First-principles data

According to CCSD(T)//ωB97X-D3(BJ), the gas-phase dissociative electron attachment e⁻ + FeCpH → FeCp + H⁻ (remark: not checked against measurements; a ground state's spin is unsure) has a thermodynamic threshold energy at 0 K of 2.41 eV.
At the harmonic transition-state theory on rev-vdW-DF2 level, the NbCl(a) → Nb(a) + Cl(a) dissociation step on the Si-terminated NbSi2(10-12) facet (remark: this method missed its lab check on barriers) shows a log10(k1/s⁻¹), forward step, T = 200 °C of -0.6, a log10(k1/s⁻¹), forward step, T = 300 °C of 1.6 and a log10(k1/s⁻¹), forward step, T = 400 °C of 3.2.
At the r2SCAN+rVV10 level, a short-circuited TaN(111)/Ga0.67Sc0.33N(0001)/TaN(111) capacitor with a wurtzite film and Ta-terminated electrodes (8 cation planes thick, ordered alloy with zigzag chains of the rarer cation, rock-salt TaN strained to fit the film, single domain, at the interface that the polarization points away from) (remark: not checked against measurements; the electrode is strained by up to 6.5%; an interface reacted) shows a surface density of contacts between the film's Sc and the electrode's Ta of 10.6 per nm², a shortest Sc(film)–Ta(electrode) distance of 2.98 angstrom and a mean contact distance between the film's scandium and the electrode's tantalum atoms of 3.10 angstrom.
At the r2SCAN+rVV10 level, polar orthorhombic (Pca21) Hf0.5Zr0.5O2 with uncompensated vacancies on 1.56% of the O sites (stress-free, one quasi-random Hf16Zr16O63 cell, lowest unconstrained path found for polarization reversal in 32 formula units) (remark: the saddle is unconfirmed) shows a volume per cation at the transition state of 33.12 Å³ and a theoretical energy gap (at the transition state) of 1.95 eV.
According to scalar-relativistic r2SCAN, an isolated neutral Br–Ag atom pair (lowest electronic state found) has a highest occupied orbital eigenvalue εH at 0.7 Å of -2.94 eV, a highest occupied orbital eigenvalue εH at 0.8 Å of -3.77 eV, a highest occupied orbital eigenvalue εH at 0.9 Å of -5.65 eV, a highest occupied orbital eigenvalue εH at 1 Å of -6.32 eV, a highest occupied orbital eigenvalue εH at 1.1 Å of -6.67 eV and a highest occupied orbital eigenvalue εH at 1.2 Å of -6.80 eV.
At the r2SCAN+rVV10 with PBEsol's Born charges and ε∞ level, anatase TiO2 co-doped with 2 Al substituting for Ti and 2 interstitial H per 8 formula units (lowest arrangement found, stress-free, space group P21, the ideal anatase cell's axes a ≤ b, single domain at 0 K and fixed strain) (remark: this method missed its lab check) shows a large-signal εr (E ∥ b, ±1 MV/cm) of 36.1, an induced polarization along b at 1 MV/cm (stiffer sense) of 3.10 μC/cm2, an energy-storage density W at E = 1 MV/cm (E ∥ b, stiffer polarity) of 1.53 J/cm³, a ΔPb from 0 to 1 MV/cm (E ∥ b, softer sense) of 3.13 μC/cm2 and an energy-storage density W at E = 1 MV/cm (E ∥ b, softer polarity) of 1.57 J/cm³.
According to r2SCAN, hexagonal SrIn3 (space group P6_3/mmc) (r2SCAN structure) has a specific Sharvin conductance, (0001) plane of 0.640 ×10¹⁵ S/m², a specific Sharvin conductance, (10-10) plane of 0.440 ×10¹⁵ S/m², a specific Sharvin conductance, (11-20) plane of 0.456 ×10¹⁵ S/m² and a specific Sharvin conductance, (10-11) plane of 0.601 ×10¹⁵ S/m².
At the r2SCAN with spin–orbit coupling + Boltzmann transport with a constant mean free path level, tetragonal HfVSi (space group P4/nmm) (r2SCAN structure) (remark: the same calculation in r2SCAN missed its lab check; so anisotropic that a polycrystal's value can lie far from the mean) shows a Hall carrier concentration nH at 295 K (from the magnitude of the mean RH) of 4.55 ×10²² cm⁻³ and a Hall mobility μH at 295 K per nanometer of mean free path of 0.818 cm2/V·s.